Relaxed structures from a DFT study of Te on Se's site in free-standing monolayer 1T-ZrSe2

They can include metastable forms and reference structures, such as a clean host or a free molecule. Learned potentials proposed many of the starting structures, and made any amorphous part.

A slab (Se71TeZr36, charge -1, net moment 1 μB), relaxed in HSE06:
108
Lattice="22.7534 0 0 -11.3767 19.705 0 0 0 19" pbc="T T F"
Se 11.375 4.378 7.748
Se 7.585 10.945 7.748
Se 15.171 10.947 7.747
Se 3.795 17.515 7.746
Se 1.881 1.106 7.833
Se 5.681 1.093 7.778
Se 9.479 1.093 7.758
Se 13.273 1.093 7.752
Se 17.074 1.094 7.766
Se 20.878 1.105 7.827
Se 0.005 4.356 7.832
Se 3.798 4.379 7.785
Se 7.583 4.376 7.765
Se 15.17 4.378 7.758
Se 18.961 4.38 7.776
Se -1.889 7.654 7.772
Se 1.894 7.654 7.774
Se 5.688 7.661 7.764
Se 9.48 7.661 7.754
Se 13.275 7.661 7.751
Se 17.068 7.662 7.761
Se -3.79 10.946 7.755
Se 0.001 10.943 7.751
Se 3.792 10.944 7.755
Se 11.378 10.947 7.752
Se -5.688 14.232 7.756
Se -1.897 14.23 7.754
Se 1.897 14.229 7.751
Se 5.689 14.23 7.752
Se 9.482 14.23 7.758
Se 13.274 14.232 7.762
Se -7.587 17.523 7.775
Se -3.794 17.516 7.755
Se -0.001 17.515 7.752
Se 7.59 17.521 7.767
Se 11.379 17.511 7.776
Zr 7.587 -0.002 9.325
Zr 11.378 -0.001 9.316
Zr 15.169 0 9.314
Zr 5.696 3.283 9.346
Zr 9.482 3.284 9.321
Zr 13.274 3.284 9.315
Zr 17.061 3.286 9.335
Zr -3.792 6.57 9.338
Zr 3.797 6.572 9.344
Zr 7.588 6.569 9.32
Zr 11.379 6.568 9.315
Zr 15.169 6.57 9.316
Zr -5.687 9.851 9.317
Zr -1.897 9.85 9.321
Zr 1.897 9.853 9.322
Zr 5.691 9.852 9.319
Zr 9.483 9.851 9.314
Zr 13.275 9.853 9.313
Zr -7.584 13.136 9.318
Zr -3.792 13.134 9.319
Zr 0 13.135 9.315
Zr 3.794 13.135 9.314
Zr 7.588 13.135 9.315
Zr 11.378 13.135 9.316
Zr -9.479 16.416 9.34
Zr -5.689 16.417 9.324
Zr -1.896 16.419 9.316
Zr 1.898 16.42 9.311
Zr 5.69 16.418 9.315
Zr 9.479 16.417 9.336
Zr 7.578 19.703 9.346
Zr 1.929 3.299 9.379
Zr 20.831 3.299 9.372
Zr 0.003 6.573 9.353
Zr -7.577 19.699 9.358
Zr 11.377 19.672 9.371
Se 3.83 2.18 10.924
Se 7.601 2.185 10.9
Se 11.38 2.185 10.878
Se 15.158 2.184 10.89
Se 18.926 2.18 10.913
Se -1.905 5.506 10.917
Se 1.908 5.509 10.922
Se 5.703 5.481 10.898
Se 9.486 5.474 10.882
Se 13.273 5.473 10.878
Se 17.054 5.478 10.893
Se -3.794 8.769 10.895
Se 0.001 8.774 10.896
Se 3.797 8.772 10.897
Se 7.589 8.76 10.881
Se 11.379 8.758 10.882
Se 15.169 8.758 10.879
Se -5.685 12.041 10.879
Se -1.894 12.045 10.88
Se 1.898 12.046 10.879
Se 5.688 12.044 10.878
Se 9.482 12.039 10.878
Se 13.274 12.038 10.88
Se -7.575 15.315 10.897
Se -3.787 15.322 10.882
Se 0.003 15.325 10.881
Se 3.791 15.324 10.876
Se 7.576 15.316 10.891
Se 11.377 15.311 10.893
Se -9.458 18.582 10.918
Se -5.672 18.6 10.9
Se -1.888 18.606 10.881
Se 1.896 18.607 10.876
Se 5.675 18.601 10.888
Se 9.455 18.582 10.914
Te -0.001 2.186 11.254
